compound  space group  method  bulk modulus [GPa]
triclinic Sc₇V₉O₂₄  P1  r2SCAN+U  196
tetragonal LiAl₅Te₄  I4̄  r2SCAN+rVV10  40
hexagonal copper(I) arsenide (Cu₃As)  P6₃/mmc  r2SCAN  134
monoclinic Pd₅Si₂  C2/c  r2SCAN  166
orthorhombic Pd₃As₄P₂  Pca2₁  r2SCAN  110
tetragonal Ti₄TcO₁₀  I4₁/a  r2SCAN  192
tetragonal CsAuIn₄  P4/nmm  r2SCAN+rVV10  25
monoclinic Rh₂Te₂O₆(TeO₃)  Cc  r2SCAN  104
Ac4CdP4Te  P3m1  r2SCAN  60
monoclinic RbBiO₃  C2/m  r2SCAN+rVV10  33
La2RuRhGe2  P-4m2  PBEsol  80
Ni3Si2  Pnma  r2SCAN  200
trigonal Sc₇Ge₂B₁₀Bi  P3m1  r2SCAN  124
MgAl2SiN4  P21  r2SCAN+rVV10  201
Magnéli phase V₈O₁₅  -  r2SCAN  204
hexagonal Zr₃CuBe₅  P6̄2m  r2SCAN  125
tetragonal SbO(PO₄)  P4/n  r2SCAN+rVV10  131
rhombohedral Zr₂BeAl₃  R3̄m  r2SCAN  122
trigonal Ba₈Ta₁₄WTcO₄₈  P312  r2SCAN  96
Mg9Sb2AsN3  P4/mmm  r2SCAN+rVV10  90
hexagonal Hf₅AgSn₃  P6₃/mcm  r2SCAN  124
orthorhombic AgHgTeI  P2₁2₁2₁  r2SCAN+rVV10  22
orthorhombic Ti₂Ge₃Si  Pmma  r2SCAN  120
orthorhombic holmium orthoaluminate (HoAlO₃)  Pnma  r2SCAN  216